## BrClF2Pb2 (space group P4mm)
HLE16 results
average electron effective mass: 0.61 m₀